GeTi$_{2}$O$_{6}$ (space group C222, No. 21), using the GeHf$_{2}$O$_{6}$ cell parameters / DFT (PBE) (remark: doubtful) / hole effective mass (harmonic mean over directions): 2.585 mₑ
PtFe (space group Pm-3m) / PET-OMat-S (machine-learned potential) (remark: not the ground state) / elastic stiffness c11: 72.15 GPa / elastic stiffness c12: 236.0 GPa / elastic stiffness c44: 98.31 GPa